{"formula": "bare Co(0001)", "case": "reaction [C2H3O2]* + Hf(NMe2)4 → NMe2* + [C2H3O2]Hf(NMe2)3* (Hf(NMe2)4 = tetrakis(dimethylamido)hafnium) at a full inhibitor layer of acetic acid (bound by AcOH → C2H3O2* + ½ H2; 6.8 per nm²), less one molecule per cell,, 1.47 nm² cell, gas at 10 Pa", "xc": "transition-state theory on optB88-vdW//r2SCAN+rVV10", "remark": "not checked against measurements; an upper limit; from a constrained structure, not a true saddle; the true top may be higher; with estimated vibrations", "log10 k_fwd (k_fwd in s⁻¹, adsorbed reactant) at 250 °C": -9.3}
{"formula": "amorphous Ga-Zn oxide (Ga:Zn = 1:5)", "case": "Ga atom (neighbours O at 1.82, 1.84 and 1.88 Å; H at 1.64 Å; nearest metal Zn at 2.97 Å; 1.64 Å from the defect) at an O vacancy holding one H (charge +1; as H on metal; the missing O was bonded to 1 Ga and 2 Zn; nearest metals Ga at 1.9 Å, Zn at 2.0 Å, Zn at 2.6 Å, Zn at 2.8 Å and Zn at 2.9 Å)", "xc": "r2SCAN", "remark": "such values missed their lab check; a learned potential made the glass; includes a lasting rearrangement of the glass", "gallium-71 quadrupolar coupling C_Q [MHz]": 9.7, "EFG asymmetry parameter η": 0.40}
{"formula": "Si (silicon)", "sg": "Fd-3m", "case": "full screw dislocation, Burgers vector 1/2⟨110⟩, line along ⟨110⟩, core structure: glide set, reconstructed with a double period, dipole array with cores 19 Å apart", "xc": "r2SCAN", "remark": "not checked against measurements", "dislocation core energy per unit length (core radius rc = b) [eV/Å]": 0.418, "dislocation energy per unit length, including core and elastic contributions [eV/Å]": 0.927, "coefficient of ln(R/rc) in the elastic energy per unit length [eV/Å]": 0.483, "excess volume per unit length, ΔV/L [Å³/Å]": 1.7}
{"formula": "the reaction Al(CH3CH(CH2)CH3)(acac)* → Al(acac)* + CH3CH(CH2)CH3* on Al/Rh-terminated RhAl(110)", "case": "acac: acetylacetonate", "xc": "optB88-vdW//rev-vdW-DF2", "remark": "the same calculation in rev-vdW-DF2 missed its lab check", "forward activation barrier from the adsorbed reactant [eV]": 0.98}
{"formula": "MnI2⁻ + I dissociation channel of electron attachment to an isolated MnI3 molecule", "xc": "CCSD(T)//ωB97X-D3(BJ)", "remark": "not checked against measurements", "thermochemical threshold at 0 K [eV]": -0.85}
{"formula": "zincite (zinc(II) oxide)", "case": "Zn vacancy, net spin 2 μB at charge 0 and 1 μB at charge -1", "xc": "r2SCAN", "configuration-coordinate difference ΔQ between the q = 0 and q = -1 equilibrium geometries [amu^½ Å]": 0.69, "largest atom displacement on changing charge state, 0/-1 [angstrom]": 0.06}
{"formula": "NiSi(010) (clean surface, Pnma indexing, b = shortest axis)", "case": "O atom (bonded to C, and to Si of the surface; accepting an H bond from O) of intact adsorbed hexafluoroacetylacetone (enol), coverage 0.89 per nm²", "xc": "RPBE ΔSCF on r2SCAN+rVV10 geometries", "remark": "its lab check passed, but had no case like this; the thin slab distorts; the surface is metastable, as it has a lower form", "O 1s binding energy (referenced to the Fermi level, calibrated to one measured line) [eV]": 532.27}
{"formula": "SiCl4 on Si-terminated C54-TiSi2(111)", "xc": "optB88-vdW//rev-vdW-DF2", "remark": "the same calculation in rev-vdW-DF2 missed its lab check on binding energies", "Gibbs adsorption energy within the harmonic approximation at 200 °C and 10 Pa [eV]": 0.68, "Gibbs adsorption energy within the harmonic approximation at 300 °C and 10 Pa [eV]": 0.91, "Gibbs adsorption energy within the harmonic approximation at 400 °C and 10 Pa [eV]": 1.14}